DFT results

- amorphous SiO2 with 4.1 OH per nm², reaction [C8H11O2Si]* + Mo(CO)6 → [C8H11O2Si]Mo(CO)5* + CO at a full inhibitor layer of trimethoxy(phenyl)silane (bound by SiPh(OMe)3 + H* → SiC8H11O2* + CH4O; 2.1 per nm²), 1.45 nm² cell: r2SCAN+rVV10 (remark: one patch of a glass that a learned potential made; the slab has a lower form) interatomic distance between the reacting molybdenum and oxygen atoms at the transition state 2.92 Å, interatomic distance between the reacting molybdenum and carbon atoms at the transition state 2.85 Å
- amorphous In-Ga-Zn oxide (In:Ga:Zn = 3:1:2), O atom (bonded to 4 In; 3.31 Å from the defect) at an O vacancy (charge 0; the missing O was bonded to 3 In and 1 Zn; nearest metals Zn at 1.5 Å, In at 2.0 Å, In at 2.4 Å, In at 2.7 Å and In at 3.4 Å): r2SCAN (remark: such values missed their lab check; a learned potential made the glass; includes a lasting rearrangement of the glass) C_Q(¹⁷O) 2.87 MHz, η_Q 0.27